DFT results

When hexagonal BaGa4O7 (No. 176) (carriers: electrons) is calculated with DFT-HSE06, the m_e* (HSE06, lightest direction) is 0.32 mₑ, the HSE06 conduction-band effective mass in the heavy-mass direction is 0.35 mₑ, the assured DOS mass m_d* for electrons from HSE06 is 0.32 mₑ, the HSE06 conduction-band complexity factor is 1, the assured Fermi surface complexity factor for electrons from HSE06 is 1 and the HSE06 minimum direct CB1–CB2 splitting near the CBM is 0.98 eV.
We ran DFT-r2SCAN on a (21-31)-oriented surface of hexagonal La3Mg3Ni2Zn (No. 189) (without spin polarization) and found that its surface energy is 0.96 J m⁻².
When hexagonal K3DySc2O6 (No. 193) is calculated with DFT-HSE06, the volumetric mass density is 4.46 g cm⁻³ and the decomposition energy ΔE_d (compound minus competing phases) is 15 meV/atom.
When triclinic SnMo2F8 (No. 2) is calculated with DFT-r2SCAN, the enthalpy of formation is -2.53 eV/atom.